Computed values

Formula & Space group & Case & Theory & Remark & Result \\
\hline
AlAs$_{8}$Ga$_{7}$ & F$\bar{4}$3m, no. 216 & Al-site Er, ordered alloy, at the chemical-potential limit that minimizes the defect formation energy, μ_Er = -2.62 eV and μ_Al = -0.34 eV referenced to the elements & r²SCAN with HSE06 band edges & the guest's 4f shell is frozen; not checked against measurements & energy of formation for net charge 0 with the electron chemical potential at the VBM 2.24 eV; defect formation energy with E$_{F}$ halfway between the VBM and CBM 2.24 eV \\
c-boron arsenide & - & B-site Pb, optimal growth conditions for doping, Pb at -0.22 eV and B at -0.24 eV on a chemical-potential scale where the pure elements are 0 & r²SCAN with HSE06 band edges & not converged with the cell's size; not checked against measurements & energy of formation for net charge +1 with the electron chemical potential at the VBM 4.06 eV; energy of formation for net charge 0 with the electron chemical potential at the VBM 5.80 eV; defect formation energy with E$_{F}$ halfway between the VBM and CBM 4.98 eV \\
HfZrO$_{4}$ (HZO) & Cmmm, no. 65 & Zr-site Sc, optimal growth conditions for doping, Sc at -8.01 eV and Zr at -9.04 eV on a chemical-potential scale where the pure elements are 0 & r²SCAN with HSE06 band edges & the host itself is unstable; the chemical potentials are unsure; not checked against measurements & energy of formation for net charge +1 with the electron chemical potential at the VBM 1.64 eV; energy of formation for net charge -1 with the electron chemical potential at the VBM 2.25 eV; defect formation energy with E$_{F}$ halfway between the VBM and CBM -0.40 eV \\
Al$_{3}$As$_{4}$In & P$\bar{4}$3m, no. 215 & In-site Pd, ordered alloy, at the chemical-potential limit that minimizes the defect formation energy, μ_Pd = -0.75 eV and μ_In = -0.64 eV referenced to the elements & r²SCAN with HSE06 band edges & the defect may not keep this charge in a larger cell; not checked against measurements & energy of formation for net charge +3 with the electron chemical potential at the VBM 2.33 eV \\
S$_{3}$SeZn$_{4}$ & P$\bar{4}$3m, no. 215 & S-site B, ordered alloy, at the chemical-potential limit that minimizes the defect formation energy, μ_B = -0.04 eV and μ_S = -1.97 eV referenced to the elements & r²SCAN with HSE06 band edges & an unsure finite-size correction; not checked against measurements & energy of formation for net charge +5 with the electron chemical potential at the VBM 1.21 eV; energy of formation for net charge +4 with the electron chemical potential at the VBM 1.51 eV; energy of formation for net charge -3 with the electron chemical potential at the VBM 11.23 eV \\
zircon-type ZrSiO$_{4}$ & - & Zr-site Ba, optimal growth conditions for doping, Ba at -5.82 eV and Zr at -9.04 eV on a chemical-potential scale where the pure elements are 0 & r²SCAN with HSE06 band edges + a polaron self-interaction correction & not checked against measurements & energy of formation for net charge -1 with the electron chemical potential at the VBM 8.39 eV \\
Al4Sb3As & P-43m & interstitial Mg, an ordered alloy, in the growth that favours it most, with chemical potentials relative to the elements of -0.5 eV for Mg & r²SCAN+rVV10 with HSE06 band edges & a lower state may be missing; the guest may have taken a host atom's site; not checked against measurements & energy of formation for net charge 0 with the electron chemical potential at the VBM 1.62 eV \\
YAG (YAG) & Ia$\bar{3}$d, no. 230 & Y-site Fe, chemical potentials referenced to the elemental phases & HSE06 & a hybrid suits this metal reservoir poorly; not checked against measurements & energy of formation for net charge -2 with the electron chemical potential at the VBM 15.93 eV \\